DFT results

Formula	System	Functional	Remark	Result
a-In–Ga–Zn–O with cation ratio In:Ga:Zn = 4:1:1	O atom (bonded to 2 In and 1 Ga; 3.99 Å from the defect) at interstitial H (charge +1; as a hydroxyl; nearest metals In at 2.6 Å, In at 2.6 Å, In at 2.7 Å, In at 3.2 Å and In at 3.5 Å)	HSE06 on r2SCAN geometries	such values missed their lab check; a learned potential made the glass; the structure isn't a minimum in HSE06	¹⁷O QCC (C_Q) 5.21 MHz
a-In–Ga–Zn–O with cation ratio In:Ga:Zn = 1:3:2	O atom (neighbours Ga at 1.82 Å (which has 4 O), Zn at 1.94 Å (4 O), Ga at 1.97 Å (4 O); 2.6 Å from the defect) at interstitial H (charge -1; as H on metal; nearest metals Ga at 1.6 Å, Zn at 1.8 Å, Ga at 3.0 Å, Ga at 3.3 Å and Zn at 3.4 Å)	HSE06 on r2SCAN geometries	such values missed their lab check; a learned potential made the glass; usually not the lowest form at this charge	¹⁷O QCC (C_Q) 6.58 MHz; quadrupolar asymmetry 0.38
amorphous InGaZnO4 generated with a cooling rate of 270 K/ps	O atom (bonded to 2 Ga and 1 Zn; 3.01 Å from the defect) at an O vacancy holding one H (charge -1; as H on metal; the missing O was bonded to 2 In and 1 Ga; nearest metals Zn at 1.7 Å, In at 2.0 Å, In at 2.5 Å, Zn at 3.0 Å and Ga at 3.5 Å)	HSE06 on r2SCAN geometries	such values missed their lab check; a learned potential made the glass; it may ionize in a larger cell; metals trap two of the electrons, and in HSE06 such forms are almost never as stable as charge +1; the sign means little, as η is near 1	¹⁷O QCC (C_Q) 3.24 MHz
amorphous Ga2O3	O atom (bonded to 3 Ga; 2.87 Å from the defect) at an O vacancy (charge 0; the missing O was bonded to 3 Ga; nearest metals Ga at 1.5 Å, Ga at 1.7 Å, Ga at 2.2 Å, Ga at 3.3 Å and Ga at 3.5 Å)	r²SCAN	such values missed their lab check; a learned potential made the glass	¹⁷O QCC (C_Q) 5.03 MHz; quadrupolar asymmetry 0.47
a-In–Ga–Zn–O with cation ratio In:Ga:Zn = 2:1:1	O atom (bonded to 2 In, 1 Ga and 1 Zn; 2.89 Å from the defect) at an O vacancy holding one H (charge -1; as H on metal; the missing O was bonded to 1 In and 2 Ga; nearest metals Ga at 1.8 Å, In at 2.1 Å, Ga at 2.7 Å, In at 3.2 Å and Zn at 3.3 Å)	HSE06 on r2SCAN geometries	such values missed their lab check; a learned potential made the glass; it may ionize in a larger cell; metals trap two of the electrons, and in HSE06 such forms are almost never as stable as charge +1; includes a lasting rearrangement of the glass	¹⁷O QCC (C_Q) -2.32 MHz
amorphous In-Ga-Zn oxide (In:Ga:Zn = 1:1:4)	O atom (bonded to 1 Ga and 2 Zn; 3.74 Å from the defect) at interstitial H (charge +1; as a hydroxyl; nearest metals Ga at 2.5 Å, Zn at 2.5 Å, Zn at 2.6 Å, Zn at 2.7 Å and In at 2.8 Å)	r²SCAN	such values missed their lab check; a learned potential made the glass	¹⁷O QCC (C_Q) 5.06 MHz; quadrupolar asymmetry 0.56
a-In–Ga–Zn–O with cation ratio In:Ga:Zn = 2:1:3	O atom (bonded to 1 In, 1 Ga and 2 Zn; to 1 In, 1 Ga and 1 Zn without the defect; 2.15 Å from the defect) at an O vacancy (charge +2; the missing O was bonded to 1 In, 1 Ga and 2 Zn; nearest metals Zn at 1.8 Å, In at 2.1 Å, Zn at 2.5 Å, Ga at 2.7 Å and Zn at 3.1 Å)	HSE06 on r2SCAN geometries	such values missed their lab check; a learned potential made the glass; includes a lasting rearrangement of the glass	¹⁷O QCC (C_Q) 3.18 MHz
amorphous indium-gallium oxide (1:1 In:Ga)	O atom (bonded to 3 In and 1 Ga; 3.00 Å from the defect) at an O vacancy (charge 0; the missing O was bonded to 1 In and 2 Ga; nearest metals Ga at 1.6 Å, In at 1.6 Å, Ga at 2.7 Å, Ga at 3.0 Å and In at 3.2 Å)	HSE06 on r2SCAN geometries	such values missed their lab check; a learned potential made the glass	¹⁷O QCC (C_Q) -2.70 MHz
amorphous In-Ga oxide (In:Ga = 2:1)	O atom (bonded to 1 In and 2 Ga; 3.30 Å from the defect) at an O vacancy holding two H (charge +2; as one H on metal and a hydroxyl; the missing O was bonded to 4 In; nearest metals In at 2.1 Å, In at 2.2 Å, In at 2.3 Å, In at 2.6 Å and In at 3.6 Å)	HSE06 on r2SCAN geometries	such values missed their lab check; a learned potential made the glass	¹⁷O QCC (C_Q) 5.00 MHz
amorphous indium-zinc oxide (1:3 In:Zn)	O atom (bonded to 1 In and 3 Zn; 2.65 Å from the defect) at interstitial H (charge -1; as H on metal; nearest metals Zn at 1.7 Å, Zn at 1.8 Å, In at 2.7 Å, Zn at 2.7 Å and Zn at 2.9 Å)	r²SCAN	such values missed their lab check; a learned potential made the glass; usually not the lowest form at this charge	¹⁷O QCC (C_Q) 1.71 MHz; quadrupolar asymmetry 0.44
a-In–Ga–Zn–O with cation ratio In:Ga:Zn = 2:2:1	O atom (bonded to 1 In and 2 Ga; 3.50 Å from the defect) at interstitial H (charge +1; as a hydroxyl; nearest metals Ga at 2.3 Å, Zn at 2.6 Å, Ga at 2.9 Å, In at 3.1 Å and Ga at 3.2 Å)	LAK on r2SCAN geometries	such values missed their lab check; a learned potential made the glass; includes a lasting rearrangement of the glass	¹⁷O QCC (C_Q) 5.35 MHz
amorphous In-Ga-Zn oxide (In:Ga:Zn = 2:1:2)	O atom (bonded to 2 In and 2 Zn; 3.59 Å from the defect) at an O vacancy holding two H (charge 0; as two H on metals; the missing O was bonded to 2 In, 1 Ga and 1 Zn; nearest metals Zn at 1.9 Å, In at 2.2 Å, Ga at 2.3 Å, In at 2.6 Å and Zn at 3.1 Å)	LAK on r2SCAN geometries	such values missed their lab check; a learned potential made the glass; includes a lasting rearrangement of the glass	¹⁷O QCC (C_Q) 1.92 MHz
a-In–Ga–Zn–O with cation ratio In:Ga:Zn = 3:1:1	O atom (bonded to 3 In; 3.95 Å from the defect) at an O vacancy (charge 0; the missing O was bonded to 2 In and 1 Ga; nearest metals Ga at 1.6 Å, In at 1.9 Å, In at 2.6 Å, In at 3.5 Å and In at 3.7 Å)	r²SCAN	such values missed their lab check; a learned potential made the glass; it may ionize in a larger cell	¹⁷O QCC (C_Q) -3.13 MHz; quadrupolar asymmetry 0.46
a-In–Ga–Zn–O with cation ratio In:Ga:Zn = 1:1:2	O atom (bonded to 1 Ga and 2 Zn; 3.22 Å from the defect) at interstitial H (charge +1; as a hydroxyl; nearest metals Ga at 2.4 Å, Ga at 2.6 Å, In at 2.8 Å, Zn at 3.1 Å and In at 3.3 Å)	r²SCAN	such values missed their lab check; a learned potential made the glass	¹⁷O QCC (C_Q) 4.43 MHz; quadrupolar asymmetry 0.12
a-In–Ga–Zn–O with cation ratio In:Ga:Zn = 4:2:3	O atom (bonded to 2 In and 1 Ga; 2.57 Å from the defect) at interstitial H (charge -1; as H on metal; nearest metals In at 1.8 Å, Zn at 1.8 Å, Ga at 2.8 Å, In at 2.9 Å and Zn at 3.0 Å)	HSE06 on r2SCAN geometries	such values missed their lab check; a learned potential made the glass; usually not the lowest form at this charge	¹⁷O QCC (C_Q) 5.22 MHz
a-In–Ga–Zn–O with cation ratio In:Ga:Zn = 5:1:6	O atom (bonded to 1 In and 3 Zn; 2.67 Å from the defect) at interstitial H (charge +1; as a hydroxyl; nearest metals Zn at 2.5 Å, In at 2.5 Å, Ga at 2.6 Å, Zn at 2.7 Å and Zn at 3.0 Å)	LAK on r2SCAN geometries	such values missed their lab check; a learned potential made the glass; includes a lasting rearrangement of the glass; the sign means little, as η is near 1	¹⁷O QCC (C_Q) -2.11 MHz
amorphous gallium-zinc oxide (2:1 Ga:Zn)	O atom (bonded to 1 Ga and 3 Zn at 1.86 to 2.09 Å), pristine, quenched model 1	LAK on r2SCAN geometries	such values missed their lab check; a learned potential made the glass	¹⁷O QCC (C_Q) 2.25 MHz
a-In–Ga–Zn–O with cation ratio In:Ga:Zn = 10:1:1	O atom (bonded to 3 In; 3.98 Å from the defect) at an O vacancy holding one H (charge -1; as H on metal; the missing O was bonded to 3 In; nearest metals In at 2.1 Å, In at 2.2 Å, In at 2.3 Å, In at 2.6 Å and In at 3.6 Å)	r²SCAN	such values missed their lab check; a learned potential made the glass; it may ionize in a larger cell; metals trap two of the electrons, and in HSE06 such forms are almost never as stable as charge +1	¹⁷O QCC (C_Q) 5.04 MHz; quadrupolar asymmetry 0.77
amorphous In-Ga-Zn oxide (In:Ga:Zn = 3:2:1)	O atom (bonded to 3 In and 1 Ga at 1.94 to 2.24 Å), defect-free, quenched sample 2	HSE06 on r2SCAN geometries	such values missed their lab check; a learned potential made the glass	¹⁷O QCC (C_Q) 2.31 MHz
amorphous In-Zn oxide (In:Zn = 1:5)	O atom (bonded to 4 Zn; 3.05 Å from the defect) at an O vacancy (charge +2; the missing O was bonded to 4 Zn; nearest metals Zn at 2.1 Å, Zn at 2.5 Å, Zn at 2.6 Å, Zn at 2.7 Å and Zn at 3.7 Å)	LAK on r2SCAN geometries	such values missed their lab check; a learned potential made the glass; includes a lasting rearrangement of the glass	¹⁷O QCC (C_Q) 1.93 MHz
amorphous In-Ga-Zn oxide (In:Ga:Zn = 1:2:1)	O atom (bonded to 1 In, 1 Ga and 1 Zn; 1.69 Å from the defect) at interstitial H (charge -1; as a hydroxyl; nearest metals Zn at 2.3 Å, Zn at 2.4 Å, Ga at 2.5 Å, In at 2.7 Å and In at 3.0 Å)	LAK on r2SCAN geometries	such values missed their lab check; a learned potential made the glass; metals trap two of the electrons, and in HSE06 such forms are almost never as stable as charge +1	¹⁷O QCC (C_Q) 5.14 MHz
amorphous In2O3	O atom (of a hydroxyl; neighbours In at 2.19 Å (which has 5 O), In at 2.25 Å (5 O), In at 2.54 Å (6 O); H at 0.978 Å; 0.98 Å from the defect) at interstitial H (charge +1; as a hydroxyl; nearest metals In at 2.6 Å, In at 2.6 Å, In at 2.6 Å, In at 3.1 Å and In at 3.5 Å)	HSE06 on r2SCAN geometries	such values missed their lab check; a learned potential made the glass	¹⁷O QCC (C_Q) -5.30 MHz; quadrupolar asymmetry 0.85
amorphous Ga-Zn oxide (Ga:Zn = 1:1)	O atom (bonded to 2 Ga and 2 Zn; 2.64 Å from the defect) at an O vacancy (charge +2; the missing O was bonded to 1 Ga and 3 Zn; nearest metals Ga at 2.5 Å, Zn at 2.6 Å, Zn at 2.7 Å, Zn at 2.8 Å and Ga at 3.6 Å)	r²SCAN	such values missed their lab check; a learned potential made the glass; includes a lasting rearrangement of the glass	¹⁷O QCC (C_Q) -4.60 MHz; quadrupolar asymmetry 0.87
amorphous indium-zinc oxide (5:1 In:Zn)	O atom (bonded to 3 In; 2.79 Å from the defect) at an O vacancy holding two H (charge +2; as one H on metal and a hydroxyl; the missing O was bonded to 3 In; nearest metals In at 2.1 Å, In at 2.1 Å, In at 2.3 Å, In at 3.4 Å and In at 3.6 Å)	LAK on r2SCAN geometries	such values missed their lab check; a learned potential made the glass; includes a lasting rearrangement of the glass	¹⁷O QCC (C_Q) 5.13 MHz